Computed values

Al$_{4}$AsSb$_{3}$ in I$\bar{4}$2m / DFT (PBEsol) (remark: doubtful) / low-frequency dielectric constant: 13.1
Ba$_{2}$As in I4/mmm, phosphorus dopant on an arsenic site (P$_\text{As}$), substitution level 1/10 / DFT (LDA) (remark: doubtful: it includes the strain energy of another functional's geometry) / substitutional energy: 0.30 eV
MgCdSe2 in I-42d / r2SCAN+D3(BJ)+SOC / formation energy from the elements: -1.10 eV atom⁻¹
Y$_{2}$CoNiB$_{2}$N$_{2}$ in P$\bar{4}$m2, neutral cobalt-on-nickel antisite defect (Co$_\text{Ni}$), 32 atoms per supercell, pure elements as reference / MACE-MPA-0 (machine-learned potential) / ΔE$_{f}$: -0.18 eV
Ta$_{3}$Nb$_{4}$Mn(110) in P4/mmm, slab thickness = 6.8 Å / DFT (r2SCAN) / average nearest-neighbor distance: 2.772 Å / separation of the film's two opposite outermost atomic planes: 4.685 Å / shortest nearest-neighbor distance: 2.678 Å
HfNAt, phosphorus dopant on a nitrogen site (P$_\text{N}$) in a sheet, substitution level 1/8 / DFT (r2SCAN) (remark: doubtful) / VBM depth below vacuum: 5.22 eV
Mg2La3Ag in P4/mmm / SG4 / average volume per atom: 28.7 Å³ per atom
perovskite strontium tin oxide in Pnma, sodium dopant on a strontium site (Na$_\text{Sr}$), substitution level 1/8 / r2SCAN+D3(BJ) / computed largest energy gap near the Fermi level: 2.650 eV / computed energy of the lowest unoccupied state relative to the highest occupied state: 0.000 eV [expt.: undoped SrSnO3 (Pnma): band gap 4.16 eV]
AgGa2Se4 in I-4, Al substituting for Ga (site 1 of 2), 1 in 10 / DFT (LDA) (remark: doubtful: it includes the strain energy of another functional's geometry) / substitutional energy: -0.64 eV
Au$_{13}$Cu$_{3}$ in Amm2, neutral missing gold atom (v$_\text{Au}$) (site 6 of 7), 32-atom supercell / r2SCAN+SOC / D(E) averaged from about 0.4 eV below to about 0.4 eV above E$_{F}$: 0.283 states/eV per atom
CoIn$_{6}$ in P4/mmm, neutral missing cobalt atom (v$_\text{Co}$), 28-atom supercell / r2SCAN+rVV10 / D(E) averaged from about 0.4 eV below to about 0.4 eV above E$_{F}$: 0.536 states/eV per atom
Pt$_{6}$Ga$_{8}$Si(0001) in R$\bar{3}$, slab thickness = 10.5 Å / DFT (PBEsol) / surface energy σ: 1.23 J/m2
Ti$_{4}$CN$_{3}$ in Cmmm, fluorine dopant on a nitrogen site (F$_\text{N}$) (site 1 of 2), 8.33% F-doped / DFT (r2SCAN) / cell length a: 6.065 Å / b: 8.565 Å / lattice parameter c: 3.022 Å / average distance from the dopant site to its 6 nearest neighbors: 2.303 Å / relative variation of the volume per atom: 1.383 %
CsThS2F in P21/m / hybrid DFT (HSE06) / computed band gap E$_{g}$: 3.96 eV
LiNbO3-type zinc metatitanate in R3c, lead dopant on a zinc site (Pb$_\text{Zn}$), substitution level 1/8 / DFT (PBEsol) / substitutional energy: 1.87 eV
RbAlSbH in R3m, (11-20) surface, 8.7 Å film / DFT (LDA) (remark: doubtful: it includes the strain energy of another functional's geometry) / surface energy σ: 0.41 J/m2
InAl$_{2}$Sb$_{3}$(010) in Cc, slab thickness = 13.3 Å / r2SCAN+D3(BJ) / E$_{vac}$ − E$_{CBM}$: 3.95 eV
rhombohedral BiAlO$_{3}$, rhodium dopant on a bismuth site (Rh$_\text{Bi}$), substitution level 1/8 / DFT (r2SCAN) / cell length a: 5.339 Å / lattice parameter c: 13.30 Å / average distance from the dopant site to its 6 nearest neighbors: 2.176 Å / relative variation of the volume per atom: -1.296 %
ZnFePO$_{5}$ in P$\bar{1}$, neutral missing iron atom (v$_\text{Fe}$) (site 1 of 2), 32-atom supercell / DFT (PBEsol) / total spin magnetic moment of the cell: 4 μ_B / highest spin moment of any atom: 2.947 μ_B
Nb$_{4}$W$_{2}$Mo$_{3}$ in P$\bar{3}$m1, scandium dopant on a niobium site (Sc$_\text{Nb}$) (14-fold site), substitution level 1/16 / hybrid DFT (HSE06) / substitutional energy: 1.43 eV
Hf$_{2}$ZrTaS$_{8}$ in P2/m, bismuth dopant on a hafnium site (Bi$_\text{Hf}$) (site 1 of 2), substitution level 1/4 / r2SCAN+D3(BJ) / D(E) averaged from about 0.4 eV below to about 0.4 eV above E$_{F}$: 0.320 states/eV per atom
Sc$_{2}$ZnAl$_{3}$(10$\bar{1}$0) in P6$_{3}$/mmc, slab thickness = 9.2 Å / HISS / E$_{vac}$ − E$_{F}$: 3.53 eV
Ba$_{3}$ScHf$_{2}$O$_{9}$ in P$\bar{3}$m1 / r2SCAN+SOC / D(E) averaged from about 0.4 eV below to about 0.4 eV above E$_{F}$: 0.618 states/eV per atom
Ca$_{2}$Au$_{4}$Zn$_{3}$Ga in C222, nickel dopant on a gold site (Ni$_\text{Au}$) (site 3 of 3), substitution level 1/12 / DFT (PBEsol) / D(E) averaged from about 0.4 eV below to about 0.4 eV above E$_{F}$: 0.439 states/eV per atom
K$_{2}$NaIrH$_{6}$(110) in Fm$\bar{3}$m, slab thickness = 8.5 Å / DFT (r2SCAN) / VBM depth below vacuum: 4.34 eV
Ti2WRu in P4/mmm, (110) surface, 10.9 Å film / DFT (r2SCAN) / D(E) averaged from about 0.2 eV below to about 0.2 eV above E$_{F}$: 1.089 states/eV per atom
NaRhS2 in P-3m1, (11-20) surface, 7.2 Å film / hybrid DFT (HSE06) / computed band gap E$_{g}$: 1.37 eV
BeCdZnTe$_{3}$ in P3m1 / DFT (PBEsol) / Θ$_{D}$ (elastic): 215.7 K
YAlC(110) in Cmcm, slab thickness = 16.2 Å / HISS / computed band gap E$_{g}$: 0.00 eV
Ag2Cu in P-3m1, Pb substituting for Ag (site 2 of 3), 1 in 24 / DFT (PBEsol) / D(E) averaged from about 0.4 eV below to about 0.4 eV above E$_{F}$: 0.288 states/eV per atom
InAl$_{4}$PAs$_{4}$(010) in Cm, slab thickness = 6.1 Å / rMS-RPBEl / computed direct band gap: 0.775 eV
Pd$_{4}$AuSn(110) in C2/m, slab thickness = 10.7 Å / DFT (r2SCAN) / D(E) averaged from about 0.2 eV below to about 0.2 eV above E$_{F}$: 0.402 states/eV per atom